1. *IrH(PF3)4 → *Ir(PF3)4 + *H on Ir(111) predosed with oxygen to 5.0 atoms nm⁻², 1.61 nm² cell: optB88-vdW//rev-vdW-DF2 (remark: the same calculation in rev-vdW-DF2 missed its lab check on clean surfaces' barriers; the saddle is mainly another motion than the bond's breaking) activation barrier from the adsorbed reactant 0.54 eV
2. the reaction HCOOH* → COOH* + H* on Ru(0001) precovered with 1.9 (Cp) per nm², 1.59 nm² cell: rev-vdW-DF2 (remark: this method missed its lab check on clean surfaces' barriers) activation barrier from the adsorbed reactant 0.17 eV, reverse activation barrier from the separately adsorbed products 1.06 eV
3. *RhCl(PF3)2 → *Rh(PF3)2 + *Cl on Rh(211) predosed with boron to 11.2 atoms nm⁻², 1.78 nm² cell: RPBE//rev-vdW-DF2 (remark: the surface itself rearranges; a bond is so stretched that an adsorbate may be little more than its pieces; it may split as it lands; only an estimate, as no saddle converged) activation barrier from the adsorbed reactant 0.19 eV